Calculations on an O atom (bonded to 3 In and 1 Ga; 3.52 Å from the defect) at an O vacancy holding one H (charge +1; as H on metal; the missing O was bonded to 3 In and 1 Ga; nearest metals Ga at 2.0 Å, In at 2.1 Å, In at 2.2 Å, In at 2.4 Å and In at 3.6 Å) in amorphous In-Ga-O with In:Ga = 3:1 with r²SCAN (remark: not checked against measurements; a learned potential made the glass; without the cell's charged background, about 0.2 eV higher per unit of positive charge; with the core hole its sign may differ) yield an initial-state O 1s binding-energy shift (relative to its element's mean in the defect-free film) of 0.23 eV and an initial-state O 1s binding-energy shift (relative to the same atom without the defect) of 0.08 eV.
With r²SCAN, we obtain for a Zn atom (bonded to 4 O; 2.38 Å from the defect) at interstitial H (charge +1; as a hydroxyl; nearest metals Zn at 2.4 Å, Zn at 2.5 Å, Zn at 2.7 Å, In at 2.8 Å and Zn at 3.0 Å) in amorphous In-Zn-O with In:Zn = 1:3 (remark: such values missed their lab check; a learned potential made the glass) a quadrupole coupling C_Q of ⁶⁷Zn of 11.9 MHz and a field-gradient asymmetry η of 0.71.
With r²SCAN+rVV10 with HSE06 band edges, we obtain for the Ir_As defect in monoclinic As₂Se₃ (space group #12) (4i site, CN = 6 (Se), d_avg = 2.68 Å, each μ equal to that of the pure element) (remark: not checked against measurements) a formation energy with Fermi level in mid gap of -0.64 eV and a most stable charge with Fermi level in mid gap of 0.00 e.
Calculations on the band of the C-N stretch of N bonded to C and Mo (mixed with the rock of CH3 bonded to C; skeletal bend at C bonded to three C and N; the lower in wavenumber of 2 such; one mode per cell) at the reacting site after the step O-H* + Mo(NtBu)2(NMe2)2 → O-Mo(NtBu)2(NMe2)* + HNMe2 on low-cristobalite SiO₂(101) (single-silanol coverage: 4.9 nm⁻²) (1.6 nm² supercell) with r²SCAN+rVV10 (remark: such values missed their lab check in r2SCAN+rVV10; the product may have lower forms) yield a harmonic wavenumber of 1207 cm-1.
With r²SCAN+rVV10//rev-vdW-DF2, we obtain for the reaction CoCp2(g) + CH3OH(g) → Co(s) + 2 CpH(g) + HCHO(g) (remark: this method missed its lab check, putting depositions too far uphill) an electronic reaction energy of 1.06 eV, a reaction free energy with each gas at 1 bar (200 °C) of 0.22 eV, a reaction free energy with each gas at 1 bar (300 °C) of 0.07 eV and a reaction free energy with each gas at 1 bar (400 °C) of -0.08 eV.
Calculations on an O atom (bonded to 2 In and 2 Zn; 2.90 Å from the defect) at an O vacancy (charge 0; the missing O was bonded to 2 In, 1 Ga and 1 Zn; nearest metals Ga at 2.2 Å, Zn at 2.2 Å, In at 2.3 Å, In at 2.6 Å and In at 3.0 Å) in a-InGaZnO (In:Ga:Zn = 2:1:1) with HSE06 on r²SCAN geometries (remark: such values missed their lab check; a learned potential made the glass; includes a lasting rearrangement of the glass) yield a quadrupole coupling C_Q of ¹⁷O of -1.34 MHz.
With HSE06 on r²SCAN+rVV10 geometries, we obtain for polar orthorhombic (Pca21) HfO2 with Gd on 6.25% of the cation sites and compensating vacancies on 1.56% of the O sites ((111) film at 0% biaxial strain, one quasi-random Hf30Gd2O63 cell, uniform polarization reversal with the polar and spacer layers swapping roles) (remark: not checked against measurements) a switching barrier of 61.7 meV per formula unit.
Calculations on the P63mc phase of GaN incorporating 2.7×10²¹ Sn atoms per cm³ in place of 6.25% of its N atoms (periodically repeated neutral dopants, lattice constants fixed at the undoped r2SCAN values, no SOC) with r²SCAN (remark: not checked against measurements) yield a calculated change in the band gap on doping (between the host-like band edges) of 0.073 eV.
Calculations on an O atom (bonded to 4 In; 2.40 Å from the defect) at interstitial H (charge +1; as a hydroxyl; nearest metals Zn at 2.3 Å, In at 2.6 Å, In at 2.7 Å, In at 2.8 Å and In at 3.0 Å) in amorphous In-Zn-O with In:Zn = 2:1 with r²SCAN (remark: such values missed their lab check; a learned potential made the glass) yield a quadrupole coupling C_Q of ¹⁷O of 3.24 MHz and a field-gradient asymmetry η of 0.58.
With PBEsol on r²SCAN+rVV10 geometries, we obtain for a vacuum-separated ZrO₂ (001) slab containing 6 cation planes and constructed from the antipolar orthorhombic structure (space group Pbca) (bare slab with 2 La replacing surface-layer Zr and 1 oxygen vacancy per 53 Å² in-plane cell, indices in the 10.1 × 5.3 × 5.1 Å basis) (remark: not checked against measurements) a solution energy (taking up hexagonal La2O3 and giving off monoclinic ZrO2) of -0.744 eV per La and a change on doping in the vacuum-level step (face near the dopants minus far face) of -1.17 eV.
Calculations on the recoil ejection of H from the surface of modified H:Si(110), 1 ML H on top Si sites plus 1.6 H per nm² (outward normal impulse on an outermost hydrogen atom bound to 1 surface silicon atom, 1.25 nm² simulation cell at 0 K) with r²SCAN yield a length of its H-Si bond to the surface (before the kick) of 1.49 Å and a Bader charge of the kicked H (before the kick) of -0.62 e.
With HSE06 on r²SCAN geometries, we obtain for an O atom (bonded to 3 In; 3.96 Å from the defect) at an O vacancy (charge 0; the missing O was bonded to 3 Ga; nearest metals Ga at 1.4 Å, Ga at 1.7 Å, Ga at 2.0 Å, Ga at 3.3 Å and Ga at 3.7 Å) in a-InGaZnO (In:Ga:Zn = 1:4:1) (remark: such values missed their lab check; a learned potential made the glass; includes a lasting rearrangement of the glass) a quadrupole coupling C_Q of ¹⁷O of 5.22 MHz.
With harmonic transition-state theory on optB88-vdW//rev-vdW-DF2, we obtain for the reaction Si3H8* → SiH3SiH2SiH2* + H* on Si-terminated MnP-type RhSi(011) (axes b < a < c) precovered with 4.4 CH2CHCH2 per nm² (1.58 nm² cell) (remark: the same calculation in rev-vdW-DF2 missed its lab check on clean surfaces' barriers; the layer rearranges into a higher form than its reference, and a lower one may exist) a log10 of the forward rate constant in s⁻¹ (200 °C) of -7.1, a log10 of the forward rate constant in s⁻¹ (300 °C) of -3.8, a log10 of the forward rate constant in s⁻¹ (400 °C) of -1.5 and a log10 of the reaction probability per collision from the gas (300 °C, if the layer doesn't block it) of -15.4.
With HSE06 on r²SCAN+rVV10 geometries, we obtain for a free-standing (0001) film of 2 cation layers cut from wurtzite (P63mc) AlN (2×2 cell, with 3 × (F⁻ added on the positive face and H⁺ added on the negative face) per 33 Å² cell) (remark: this method missed its lab check; sensitive to the arrangement of H; the k-mesh can miss a band edge) an ionisation energy (from the bulk band edge, polarization's positive face) of 8.14 eV.
Calculations on a Mo atom (in Cl2MoO2; bonded to 2 O and 2 Cl, and to 2 F of the surface) of reacted MoO2Cl2 (turned into Cl2FMoO2 (with F from the slab, on F and Ti)) on fluorinated anatase TiO2(101), with 5.2 terminal F and 5.2 bridging F per nm² (coverage 0.86 per nm²) with r²SCAN ΔSCF on r²SCAN+rVV10 geometries (remark: its lab check passed, but had no case like this; its calibration, in a metal, may not carry over; other products may be lower; less sure, as electrons probably drifted into a level that the hole pulls down; functionals disagree widely; less sure for a transition metal in a compound) yield a core-level Mo 3d5/2 binding energy (from the vacuum level of the adsorbate-free surface, calibrated to one measured line) of 239.94 eV.
Calculations on a layer of atomic F on the Si/Ti-terminated TiSi(210) surface (axes b < c < a, 10.3 F atoms/nm²) with RPBE on rescaled rev-vdW-DF2 geometries (remark: the same calculation in rev-vdW-DF2 missed its lab check on pure metals; metastable, as a structure with a displaced host atom lies lower) yield a mean adsorption energy per F atom (F taken from gaseous HF minus ½ H2, negative if exothermic) of -0.76 eV.
With r²SCAN+rVV10//rev-vdW-DF2, we obtain for the reaction SiH3Cl* → SiH3* + Cl* on Ru/Si-terminated CsCl-type RuSi(110) precovered with 7.2 Cl per nm² (0.97 nm² cell) (remark: the same calculation in rev-vdW-DF2 missed its lab check on clean surfaces' barriers; the saddle has no imaginary mode on a rigid slab; the surface itself rearranges; the layer rearranges into a higher form than its reference, and a lower one may exist) a reverse activation barrier from the separately adsorbed products of 0.74 eV, an energy of the transition state relative to the gas-phase reactant of 0.20 eV and an energy of the transition state less that on the clean surface, both relative to the gas of 1.22 eV.
Calculations on a Ga atom (bonded to 4 O; 3.89 Å from the defect) at an O vacancy (charge 0; the missing O was bonded to 1 In and 2 Ga; nearest metals Ga at 1.5 Å, In at 1.5 Å, Ga at 2.5 Å, Ga at 3.3 Å and In at 3.4 Å) in amorphous In-Ga-O with In:Ga = 1:2 with LAK on r²SCAN geometries (remark: such values missed their lab check; a learned potential made the glass) yield a quadrupole coupling C_Q of ⁷¹Ga of -13.8 MHz.
With ωB97X-D3(BJ), we obtain for the gas-phase ligand exchange Ir(acac)(cod) + Al(CH3)3 → Ir(CH3)(cod) + Al(acac)(CH3)2 (acac: acetylacetonate, cod: 1,5-cyclooctadiene) a transition-state entropy at 298 K and 1 bar (relative to the separated reactants, singlet path, step 2 of 2) of -211.7 J/(mol K) and a zero-point contribution to the transition-state enthalpy (relative to the separated reactants, singlet path, step 2 of 2) of 9.0 kJ/mol.
With r²SCAN+rVV10, we obtain for an Al atom (bonded to O and 2 C, and to O of the surface) of intact adsorbed AlMe2(OiPr) on clean m-HfO₂(1̄11) (at a coverage of 0.76/nm²) a bond length Al-O of 1.85 Å, a shortest bond length Al-C of 1.95 Å, a longest bond length Al-C of 2.02 Å, a bond length Al-O (to the surface) of 1.77 Å and a height above the adsorbate-free surface's top heavy atom of 1.4 Å.
Calculations on gaseous AlMe(PH3) (name: methyl(phosphine)aluminium) with binary-encounter-Bethe (BEB) theory on G0W0 levels//ωB97X-D3(BJ) (remark: not checked against measurements) yield a total electron-impact ionization cross section at 50 eV of 12.9 Å², a total electron-impact ionization cross section at 70 eV of 12.7 Å², a total electron-impact ionization cross section at 100 eV of 11.7 Å², a total electron-impact ionization cross section at 200 eV of 8.49 Å², a total electron-impact ionization cross section at 500 eV of 4.67 Å² and a total electron-impact ionization cross section at 1000 eV of 2.75 Å².
With transition-state theory with Eckart tunneling on ωB97M-V//ωB97X-D3(BJ), we obtain for the gas-phase silylation YCp3 + SiH4 → Y(SiH3)Cp2 + CpH (remark: not checked against measurements) a log10 of the rate constant in cm³ molecule⁻¹ s⁻¹ (100 °C, high-pressure limit) of -32.2, a log10 of the rate constant in cm³ molecule⁻¹ s⁻¹ (200 °C, high-pressure limit) of -28.1, a log10 of the rate constant in cm³ molecule⁻¹ s⁻¹ (300 °C, high-pressure limit) of -25.4 and a log10 of the rate constant in cm³ molecule⁻¹ s⁻¹ (400 °C, high-pressure limit) of -23.4.
Calculations on Al_Ga-Mg_Ga in wurtzite GaN (space group #186) (charge 0, spin 1/2, about C1 symmetry, nucleus: Ga with 4 N at 1.91 to 1.96 Å, 1.91 Å from the atom with the most spin, the lower in isotropic coupling's size of 2 such) with HSE (remark: may not be the lowest state of this charge; not fully relaxed; the cell is far too small for this state; the isotropic part lacks core polarization) yield an isotropic ⁶⁹Ga hyperfine coupling a of -33.6 MHz and an axial ⁶⁹Ga hyperfine coupling b (A∥ = a + 2b) of 1.08 MHz.
Calculations on EtSH adsorbed on bare α-Al2O3(1-102) (coverage 0.82 per nm², reacted: split into C2H5S (on Al) and H (on O), 1 S-H bond opened) with rev-vdW-DF2//r²SCAN+rVV10 (remark: not checked against measurements; other products may be lower) yield a reactive adsorption energy from the gas (negative if exothermic) of -1.39 eV.